When the reaction Ru(acac)2(CO)2 → C12H13O6Ru* + H* (by C-H scission, with the H going to the surface's N; Ru(acac)2(CO)2 = bis(acetylacetonato)dicarbonylruthenium) at a full inhibitor layer of bis(dimethylamino)dimethylsilane (bound by SiMe2(NMe2)2 → SiC4H12N* + C2H6N*; 1.1 per nm²), less one molecule per cell, on bare TiN(100) slab (at a gas pressure of 10 Pa, in a 1.78 nm² simulation cell) is calculated with transition-state theory on r2SCAN+rVV10 (remark: not checked against measurements; with estimated vibrations), the Arrhenius activation energy of the reaction from the adsorbed state (250 °C) is 1.14 eV, the log10 of the prefactor of the reaction from the adsorbed state in s⁻¹ (250 °C) is 13.1, the log10 of the rate constant of the reaction from the adsorbed state in s⁻¹ (250 °C) is 2.1, the log10 of the reverse rate constant in s⁻¹ (250 °C) is 12.4 and the log10 of the forward rate per site in s⁻¹, ignoring the reverse reaction (250 °C) is 2.1.
We ran transition-state theory on r2SCAN+rVV10 on the reaction [C6H5N]H* + RuO4 → [C6H5N]ORuO2(OH)* at a full inhibitor layer of aniline (bound by aniline → C6H6N* + ½ H2; 5.4 per nm²), less one molecule per cell, on pristine Cu(111) (at a gas pressure of 10 Pa, in a 1.48 nm² simulation cell) (remark: not checked against measurements; the adsorbed precursor is ionized, so this holds only at about one per cell; with estimated vibrations) and found that its log10 of the net rate per site in s⁻¹, ignoring competing reactions (250 °C) is -2.8 and its log10 of the net rate per site in s⁻¹, ignoring competing reactions (350 °C) is -2.3.
When the initial uptake of (cyclopentadienyl)tris(dimethylamido)hafnium with no inhibitor on bare Cu(111) versus α-cristobalite SiO2(101) with 4.9 Si-H per nm² (under 10 Pa of precursor) is calculated with transition-state theory on optB88-vdW//r2SCAN+rVV10 (no better than guessing on published processes) (remark: r2SCAN+rVV10 missed its lab check on sticking probabilities; first steps on ideal surfaces, not a film's selectivity; the limits are for a further step that takes 1 s or no time; this approach missed its lab check on selectivity; uptake on Cu(111) may be too high; uptake on H-terminated cristobalite may be too low), the lower limit of log10 of the uptake rate on Cu(111) over that on H-terminated cristobalite (150 °C) is 9.7, the lower limit of log10 of the uptake rate on Cu(111) over that on H-terminated cristobalite (250 °C) is 8.8, the lower limit of log10 of the uptake rate on Cu(111) over that on H-terminated cristobalite (350 °C) is 7.7, the upper limit of log10 of the uptake rate on Cu(111) over that on H-terminated cristobalite (150 °C) is 33.1, the upper limit of log10 of the uptake rate on Cu(111) over that on H-terminated cristobalite (250 °C) is 27.7 and the upper limit of log10 of the uptake rate on Cu(111) over that on H-terminated cristobalite (350 °C) is 23.6.
We ran transition-state theory on ωB97M-V//r2SCAN+rVV10 on tricarbonyl(trimethylenemethane)ruthenium adsorbed on a full inhibitor layer of butanethiol (bound by BuSH + OH* → C4H9S* + H2O; 5.8 per nm²) on hydroxylated hexagonal La2O3(0001), with 10.0 OH per nm² (1.20 nm² cell, gas at 10 Pa) (remark: not checked against measurements; the slab has a lower form; the surface has many forms, and lower ones may exist; with estimated vibrations) and found that its log10 of the equilibrium fractional coverage by the intact molecule, ignoring reactions (250 °C) is -10.4.
We ran transition-state theory on optB88-vdW//r2SCAN+rVV10 on the reaction C2F3O2* → C2F3O* + O* at a full inhibitor layer of CF3COOH (bound by CF3COOH → C2O2F3* + ½ H2; 6.3 per nm²) on bare Ru(0001) (1.57 nm² cell) (remark: r2SCAN+rVV10 missed its lab check on layers' densities and losses; the products may lie far above their lowest places; with estimated vibrations) and found that its log10 of the reverse rate constant in s⁻¹ (250 °C) is 9.0.
We ran rev-vdW-DF2//r2SCAN+rVV10 on tetrakis(dimethylamido)hafnium adsorbed on a full inhibitor layer of butanethiol (bound by BuSH → C4H9S* + H*; 3.6 per nm²) on bare CoSi2(111), ending in a Si-Co-Si trilayer (1.10 nm² cell) (remark: not checked against measurements) and found that its molecular adsorption energy (negative if bound) is -0.73 eV.
We ran transition-state theory on rev-vdW-DF2//r2SCAN+rVV10 on the reaction Ru(EtCp)2 → C14H17Ru* + H* (by C-H scission, with the H going to the surface's O; Ru(EtCp)2 = bis(ethylcyclopentadienyl)ruthenium) on W(110) + (2×1)-O(3-fold hollow) at θ = 1/2 (at a gas pressure of 10 Pa, in a 1.13 nm² simulation cell) (remark: this method missed its lab check on sticking probabilities; with estimated vibrations) and found that its log10 of the rate constant of the reaction from the adsorbed state in s⁻¹ (250 °C) is 9.3.
When the reaction MoCl5 → MoCl4* + Cl* at a full inhibitor layer of aniline (bound by aniline + OH* → C6H6N* + H2O; 3.8 per nm²) on disordered RuO2 layer on Ru(0001), with 3.8 OH per nm² (a model of ruthenium's native oxide) (1.57 nm² cell, gas at 10 Pa) is calculated with transition-state theory on optB88-vdW//r2SCAN+rVV10 (remark: not checked against measurements; from a constrained structure, not a true saddle; its electronic state is in doubt; one patch of a glass that a learned potential made; the adsorbed precursor is ionized, so this holds only at about one per cell; the product can fall back, so it assumes a further step that takes 1 s; the top may be a constrained point on the way into the layer; with estimated vibrations), the log10 of the net rate per site in s⁻¹, ignoring competing reactions (250 °C) is -6.8, the log10 of the net rate per site in s⁻¹, ignoring competing reactions (400 °C) is -8.6 and the log10 of the net rate per site in s⁻¹, ignoring competing reactions (550 °C) is -9.6.
We ran transition-state theory on optB88-vdW//r2SCAN+rVV10 on bis(acetylacetonato)dicarbonylruthenium adsorbed on a full inhibitor layer of acetic acid (bound by AcOH + OH* → C2H3O2* + H2O; 0.7 per nm²) on methylated amorphous SiO₂ with 2.8 Si-CH₃/nm² and 1.4 OH/nm² (model of SiOCH) (lateral cell area: 1.45 nm²) (remark: not checked against measurements; crowded by its periodic images; one patch of a glass that a learned potential made; the slab may have a lower form; with estimated vibrations) and found that its Arrhenius activation energy of molecular desorption (250 °C) is 1.17 eV, its log10 of the rate constant of molecular desorption in s⁻¹ (150 °C) is 4.7, its log10 of the rate constant of molecular desorption in s⁻¹ (250 °C) is 7.4 and its log10 of the rate constant of molecular desorption in s⁻¹ (350 °C) is 9.2.
We ran transition-state theory on ωB97M-V//r2SCAN+rVV10 on the reaction O-[C3H9Si]* + ZnEt2 → O-ZnEt* + [C3H9Si]Et (ZnEt2 = diethylzinc) at a full inhibitor layer of (dimethylamino)trimethylsilane (bound by SiMe3(NMe2) + H* → SiC3H9* + C2H7N; 2.7 per nm²) on amorphous Al₂O₃ with 7.2 OH/nm² (at a gas pressure of 10 Pa, in a 1.11 nm² simulation cell) (remark: not checked against measurements; one patch of a glass that a learned potential made; the slab has a lower form; with estimated vibrations) and found that its log10 of the net rate per site in s⁻¹, ignoring competing reactions (150 °C) is -14.6, its log10 of the net rate per site in s⁻¹, ignoring competing reactions (250 °C) is -12.0 and its log10 of the net rate per site in s⁻¹, ignoring competing reactions (350 °C) is -10.2.
We ran transition-state theory on rev-vdW-DF2//r2SCAN+rVV10 on the reaction C4H9S* → C4H8 + S* + H* at a full inhibitor layer of butanethiol (bound by BuSH → C4H9S* + H*; 0.8 per nm²) on amorphous HfO₂ with no terminating surface groups (lateral cell area: 1.19 nm²) (remark: r2SCAN+rVV10 missed its lab check on layers' densities and losses; one patch of a glass that a learned potential made) and found that its Arrhenius activation energy of the forward reaction (250 °C) is 2.18 eV, its log10 of the rate constant of the forward reaction in s⁻¹ (250 °C) is -7.6, its log10 of the reverse rate constant in s⁻¹ (250 °C) is -2.0, its Arrhenius activation energy of desorption of the gaseous product (250 °C) is 0.39 eV and its log10 of the rate constant of desorption of the gaseous product in s⁻¹ (250 °C) is 12.6.
We ran transition-state theory on rev-vdW-DF2//r2SCAN+rVV10 on the reaction Si-H* + MoCl5 → Si-MoCl4* + HCl on H-terminated Si₀.₅Ge₀.₅(100)-(2×1) (one H per dimer atom) (at a gas pressure of 10 Pa, in a 1.22 nm² simulation cell) (remark: this method missed its lab check on sticking probabilities; one random arrangement of the alloy; with estimated vibrations) and found that its log10 of the net rate per site in s⁻¹, ignoring competing reactions (150 °C) is 0.4, its log10 of the net rate per site in s⁻¹, ignoring competing reactions (250 °C) is 0.3, its log10 of the net rate per site in s⁻¹, ignoring competing reactions (350 °C) is 0.2 and its log10 of the net rate per site in s⁻¹, ignoring competing reactions (450 °C) is 0.2.
We ran transition-state theory on HSE06-D3(BJ)//r2SCAN+rVV10 on the reaction [C2H4S2]H* + Hf(NMe2)4 → [C2H4S2]Hf(NMe2)3* + HNMe2 (Hf(NMe2)4 = tetrakis(dimethylamido)hafnium) at a full inhibitor layer of 1,2-ethanedithiol (bound by ethanedithiol + NH2* → C2H5S2* + NH3; 3.4 per nm²) on a-Si₃N₄ with 4.3 NH₂/nm² and 4.3 NH/nm² (at a gas pressure of 10 Pa, in a 1.16 nm² simulation cell) (remark: not checked against measurements; its edge-sharing tetrahedra may be unusually reactive; one patch of a glass that a learned potential made; the reference layer relaxed to a lower form; the slab has a lower form; the top may be a constrained point on the way into the layer; with estimated vibrations) and found that its Arrhenius activation energy of the reaction from the adsorbed state (250 °C) is 0.25 eV, its log10 of the rate constant of the reaction from the adsorbed state in s⁻¹ (250 °C) is 10.7, its log10 of the reverse rate constant in s⁻¹ (250 °C) is 4.7 and its log10 of the reaction probability per collision (250 °C) is -1.4.
When the reaction Ru(tmm)(CO)3 → C7H5O3Ru* + H* (by C-H scission; Ru(tmm)(CO)3 = tricarbonyl(trimethylenemethane)ruthenium) at a full inhibitor layer of butanethiol (bound by BuSH + OH* → C4H9S* + H2O; 5.7 per nm²) on wurtzite CoO(0001) with 5.7 bridging OH per nm² (a model of cobalt's native oxide) (1.40 nm² cell, gas at 10 Pa) is calculated with transition-state theory on optB88-vdW//r2SCAN+rVV10 (remark: not checked against measurements; a structure isn't fully relaxed; from a constrained structure, not a true saddle; this method nearly closes the oxide's gap; with estimated vibrations), the log10 of the rate constant of the reaction from the adsorbed state in s⁻¹ (250 °C) is -49.2.
When the reaction O-[C3H9Si]* + Hf(NMe2)4 → O-Hf(NMe2)3* + [C3H9Si]NMe2 (Hf(NMe2)4 = tetrakis(dimethylamido)hafnium) at a full inhibitor layer of (dimethylamino)trimethylsilane (bound by SiMe3(NMe2) + H* → SiC3H9* + C2H7N; 3.4 per nm²) on OH/H-terminated Si(100)-(2×1) (one of each per dimer, all OH on the same side of the dimer row) (lateral cell area: 1.18 nm²) is calculated with optB88-vdW//r2SCAN+rVV10 (remark: not checked against measurements; from a constrained structure, not a true saddle), the transition-state energy (relative to the separated reactants) is 3.65 eV and the activation barrier (from the adsorbed state) is 4.45 eV.
When the reaction Mo(cht)(CO)3 → C10H7MoO3* + H* (by C-H scission; Mo(cht)(CO)3 = tricarbonyl(cycloheptatriene)molybdenum) on pristine Co(0001) (at a gas pressure of 10 Pa, in a 0.84 nm² simulation cell) is calculated with transition-state theory on rev-vdW-DF2//r2SCAN+rVV10 (remark: this method missed its lab check on sticking probabilities; a higher saddle may lie on the way; a lower path may exist; crowded by its periodic images; other bonds change too; with estimated vibrations), the Arrhenius activation energy of the reaction from the adsorbed state (250 °C) is 0.92 eV, the log10 of the rate constant of the reaction from the adsorbed state in s⁻¹ (250 °C) is 4.2, the log10 of the reverse rate constant in s⁻¹ (250 °C) is 5.2 and the log10 of the reaction probability per collision (250 °C) is 0.0.